First-principles data

the gas-phase dissociative ionization e⁻ + SiF3Cl → SiF3 + Cl⁺ + 2 e⁻ by PBE0-D3(BJ)//ωB97X-D3(BJ) (remark: not checked against measurements) → thermochemical onset at 0 K 17.88 eV